DFT results

| compound | symmetry | system | method | remark | result |
|---|---|---|---|---|---|
| hydroxyl-covered (0001) face of alpha-Al2O3 bearing 15.3 bridged OH groups per square nanometre | - | surface O atom (bonded to H and 2 Al, and to Ge of the adsorbate; donating 2 H bonds to O; 0.1 Å above the adsorbate-free surface's top heavy atom) beside intact adsorbed GeH2, coverage = 0.73/nm2 | PBEsol ΔSCF on r²SCAN+rVV10 geometries | its lab check passed, but had no case like this | O 1s core ionization energy (relative to the vacuum level of the surface with no adsorbate, calibrated using one experimental peak) 536.29 eV; ΔBE(O 1s) vs. the substrate peak 1.95 eV |
| non-crystalline InGaZnO4 carrying 6.9 OH per nm² of surface | - | C atom (bonded to O, and to O and Ga of the surface) of intact adsorbed CO, coverage = 0.86/nm2 | r²SCAN ΔSCF on r²SCAN+rVV10 geometries | its lab check passed, but had no case like this; one small patch, and a learned potential made the glass; the surface is metastable, as it has a lower form; at best metastable, as a reacted form is lower; a bond of the surface opens; less sure, as electrons probably drifted into a level that the hole pulls down | C 1s core ionization energy (relative to the vacuum level of the surface with no adsorbate, calibrated using one experimental peak) 292.31 eV |
| wz-GaN:Be,Si with 12.5% Be and 12.5% Si as percentages of all cation sites | - | zero stress, one Ga36Be6Si6N48 special quasirandom structure (SQS) | r²SCAN+rVV10 | not checked against measurements | a-axis lattice constant 3.104 angstrom; lattice constant c 5.058 angstrom |
| surface reaction AlHF2_ads → AlHF_ads + F_ads on single-crystal Ru(0001) | - | - | rev-vdW-DF2 | this method puts whole depositions too far uphill | reaction energy with each species adsorbed separately 0.84 eV |
| Pca2₁ ZrO2 with 12.5% Bi on cation sites, compensated by vacancies on 3.12% of O sites | - | σ = 0, Zr28Bi4O62 SQS (one configuration), monodomain, direction 1 = longest axis, direction 3 = +P defined from the fluorite structure | r²SCAN+rVV10 | not checked against measurements; uncertain, as one strain is very soft | d33 -3.9 pm/V; d31 -4.3 pm/V; d32 -4.9 pm/V; d15 -11.4 pm/V; d24 9.3 pm/V |
| dissociation of adsorbed ScI2 into adsorbed ScI and I on the Al/Sc-terminated Al3Sc(111) surface | - | - | RPBE//rev-vdW-DF2 | - | forward activation barrier from the adsorbed reactant 0.83 eV |
| perovskite SrTiO3/BaZrO3 (001) superlattice | - | 3 and 1 cation planes in turn, stress-free, space group Pc, pseudocubic axes a ≤ b, single domain at 0 K and fixed strain | DFT (LDA) | the same calculation in r2SCAN+rVV10 missed its lab check; the cell is polar, so this may be a frozen ferroelectric's response; omits the quantum motion that keeps real SrTiO3 non-polar | lowest principal static dielectric constant 52.0; middle eigenvalue of ε_static 78.9; static dielectric constant κ along the highest-permittivity principal axis 82.0 |
| MoOCl4 + SiCl3 → MoOCl3 + SiCl4 reaction with all species adsorbed on Si-terminated Mo3Si(110) | - | - | rev-vdW-DF2 | - | TS Mo···Cl distance (bond cleavage) 3.02 angstrom; length of the forming Cl-Si bond in the transition state 3.04 angstrom; magnitude of the imaginary vibrational wavenumber at the saddle point, slab kept rigid 50 cm⁻¹; Bader charge on the adsorbate in the transition state (net) -2.79 e; ZPVE correction to the forward barrier height -0.01 eV |
| H⁺ dissociation from aqueous [Ni(C2H5O7P2)(H2O)4]⁻ to form [Ni(C2H4O7P2)(H2O)4]²⁻ | - | ligand, in any protonation state: 1-hydroxyethane-1,1-diphosphonate | LC-ωPBE-D3(BJ)/SMD//B3LYP-D4 with no outer waters and a literature proton hydration energy | the same calculation in ωB97M-V/SMD missed its lab check; the method's mean absolute error on like measurements is 4.1 log units | pKa value at 25 °C 10.8 |
| antipolar orthorhombic (Pbca) ZrO2 with C on 3.12% of the cation sites | - | stress-free, one quasi-random Zr31CO64 cell | DFT (r2SCAN) | not checked against measurements | calculated band gap (counting any defect levels) 4.02 eV |
| SiBr2I on the Si-terminated (111) surface of C54-phase TiSi2 | - | - | rev-vdW-DF2 | this method missed its lab check | E_form using HBr, SiH4, HI and H2 gases as references -3.41 eV |
| clean TiN(100) | - | MoO2Cl2 adsorbed on a full inhibitor layer of pyridine (bound by pyridine → C5H4N* + ½ H2; 4.5 per nm²), less one molecule per cell,, in-plane cell area 1.78 nm², pressure of the gas 10 Pa | transition-state theory on r²SCAN+rVV10 | not checked against measurements; the adsorbed precursor is ionized, so this holds only at about one per cell; with estimated vibrations | log10(θ) at adsorption-desorption equilibrium for the intact molecule, 400 °C, reactions ignored -3.7 |
| H/Si(100)-(2×1) at 1 ML coverage (one H on each dimerized Si) | - | band of the Si-H stretch of SiH bonded to three Si (one mode per cell) at the reacting site before the step Si-H* + AlMe3 → Si-AlMe2* + CH4, simulation cell of 1.2 nm² | DFT (PBEsol) | not checked against measurements | infrared band strength per cell for out-of-plane polarisation 13 km/mol |
| HfZrO4 (HZO) | No. 7 | La replacing Zr (LaZr), polar orthorhombic phase, Hf and Zr in alternate (001) planes, charge +1, spin 1, about C1 symmetry, nucleus: Zr with 7 O at 2.02 to 2.28 Å, 6.76 Å from the atom with the most spin | r²SCAN on HSE06 geometries | a lower, rearranged state exists; the defect's images may have set the spin's place | e²qQ/h (⁹¹Zr) 35.2 MHz; site spin magnetisation (Voronoi-cell integration) -0.012 electrons |
| bare (111)-oriented copper surface | - | C atom (in C6H16NSi; bonded to H, N and 2 C; one of 2 alike) of reacted SiH3(NiPr2) (split into C6H16NSi (on Cu) and H (on Cu)), coverage = 1.14/nm2 | r²SCAN ΔSCF on r²SCAN+rVV10 geometries | its lab check passed, but had no case like this; other products may be lower; the hole is probably overscreened in this small cell; a charge-transfer final state, so the main line may lie higher | C 1s core-level binding energy relative to E_F (calibrated against one experimental peak) 286.05 eV |
| bare Rh(111) | - | C atom (bonded to 3 H and Si; C-Si 1.86 Å; one of 5 alike) of intact adsorbed SiMe3(NHSiMe3), coverage 1.01 per nm² | RPBE ΔSCF on r²SCAN+rVV10 geometries | not checked against measurements; at best metastable, as a reacted form is lower | core-level C 1s binding-energy shift (relative to C bonded to 3 H and Si in gaseous SiMe3(NHSiMe3), after adding the adsorbate-free surface's work function) -0.86 eV |